Calculated properties

NaMn3O6 in C2/m; MACE-MPA-0 (machine-learned potential); G_H 32.82 GPa; Hill-averaged Young's modulus 85.95 GPa; polycrystalline Poisson's ratio ν (Hill average) 0.309; v_L (polycrystal) 5.739 km/s; v_t (polycrystal) 3.014 km/s; Debye temperature derived from elastic moduli 426.3 K
ordered Sn0.5Si0.25Ge0.25SSe in P1; rev-vdW-DF2; ΔE_mix vs. Cm SnGeS2Se2 and Cm SnSiS2Se2 -0.575 meV atom⁻¹
Hf2Nb2WC5 in R3m; LDA; density of states within about 0.4 eV of the Fermi energy 0.289 states/eV per atom
SrC2 in C2/m; r²SCAN (remark: doubtful); hole effective mass (harmonic mean over directions) 3.426 mₑ
ordered Na0.5Li0.5BaH3 in P4/mmm; r²SCAN; unit-cell parameter a 4.134 angstrom; c lattice constant 8.203 angstrom
ordered Hg0.25Zn0.75Se in Cm; LDA (remark: doubtful: it includes the strain energy of another functional's geometry); enthalpy of formation -0.54 eV atom⁻¹
Y3Sc3P2As3Sb in Cm; r2SCAN-L; density of states within about 0.4 eV of the Fermi energy 0.123 states/eV per atom
Ba2MgH6(111) surface in Fm-3m, t_film = 18.4 Å; PBEsol; ionisation energy 3.67 eV
MgCd2Cl6, neutral V_{Cl} defect (next to 3 Cd) in a sheet, 27-atom host supercell, chemical potentials taken from the elemental phases; MACE-MPA-0 (machine-learned potential); formation energy 2.79 eV
CaPdCuGa in R3m, (11-20) surface, 17.1 Å film; r2SCAN+SOC; work function Φ 3.88 eV
TaPt4 in I4/m; HISS; density of states within about 0.2 eV of the Fermi energy 0.729 states/eV per atom
MgPd5Ga2 in Fmmm; SG4; density of states within about 0.4 eV of the Fermi energy 0.359 states/eV per atom
MoCrC2 in P-3m1, neutral C_{Cr} defect (site 2 of 2), 32-atom host supercell, chemical potentials taken from the elemental phases; r2SCAN+rVV10; formation energy 6.00 eV
Ba6PtAs2(010) surface in C2/m, t_film = 9.2 Å; r²SCAN; density of states within about 0.2 eV of the Fermi energy 0.653 states/eV per atom
ScZnIn2, (001) film, ~7 Å thick ({0001} of the parent hexagonal lattice), outermost In replaced by Ga; PBEsol; average nearest-neighbor distance ⟨d_NN⟩ 2.863 angstrom; z_max − z_min of the atomic positions 4.741 angstrom; nearest-neighbor distance between a substituted site and the rest of the film 2.845 angstrom
CsAcS2 in R3m, neutral V_{S} defect (site 2 of 2), 28 atoms per supercell; r²SCAN; average nearest-neighbor outward relaxation at the defect site -0.007 angstrom; greatest distance moved by any host atom 0.048 angstrom
In4GaP3Sb2 in I-4m2; HISS; calculated widest band gap in the vicinity of the Fermi level 0.827 eV; calculated highest occupied to lowest unoccupied eigenvalue gap 0.827 eV
V4Mo2MnFe in Pmm2; PET-OMat-S (machine-learned potential); G_H 83.96 GPa; Hill-averaged Young's modulus 222.3 GPa; maximum phonon frequency at Γ (simulation cell) 311.0 1/cm; ΔE_mix vs. Pmma V2MoMn and Pmma V2MoFe -2.179 meV atom⁻¹; polycrystalline Poisson's ratio ν (Hill average) 0.324; v_L (polycrystal) 6.367 km/s
Ti2MoFe in P4/mmm; PBEsol; Debye temperature derived from elastic moduli 421.5 K
SrMo8C9 in R3m, near pair; HSE12 (remark: doubtful: it includes the strain energy of another functional's geometry); pair interaction energy E_int (negative values indicate attraction) -4.309 eV
Sn2GeSeTe2 in P3m1, Bi substituting for Se (next to 6 Sn), 1 in 6; PBEsol; substitutional energy 1.31 eV
Pt6Cu5As in Immm, neutral Pt_{Cu} defect (site 1 of 3), 36 atoms per supercell; HSE06; density of states within about 0.4 eV of the Fermi energy 0.319 states/eV per atom
Ti5WRu4 in P4/mmm, (101) surface, 9.0 Å film; PET-OMAD-S (machine-learned potential); surface formation energy 3.02 J m-2
PtAgBi2 in P-3m1, Sb substituting for Bi, 1 in 18; r2SCAN+SOC; density of states within about 0.4 eV of the Fermi energy 0.379 states/eV per atom
LaGaBi2 in P6/mmm, Te_{Bi} defect (next to 4 Bi and 4 La), 1-in-24 replacement; HSE06; density of states within about 0.4 eV of the Fermi energy 0.213 states/eV per atom
CaNi4Ge6 in I-42m; r2SCAN+rVV10; enthalpy of formation -0.27 eV atom⁻¹
Cs2LiAgBr2Cl2 in Pmm2; PBEsol; volume 31.1 Å³/atom
Ca2In8Ga in Cmmm, Cd substituting for In (site 3 of 3), 1 in 24; HSE06; substitutional energy 0.02 eV
Ba2GeBi2 in C2/m; r2SCAN+D3(BJ) (remark: doubtful: it includes the strain energy of another functional's geometry); enthalpy of formation -0.81 eV atom⁻¹
wolframite-type GaTaO4, Ni_{Ga} defect, 12.5% Ni-doped; PBEsol; total spin moment m_s of the cell 1 Bohr magnetons; highest spin moment of any atom 0.738 Bohr magnetons
HoTiGe in P4/nmm; HSE12; calculated band gap 0.00 eV
Pd12AgSn3 in P4/mmm, Cd_{Sn} defect (site 1 of 2), 1-in-6 replacement; PBEsol; substitutional energy 1.09 eV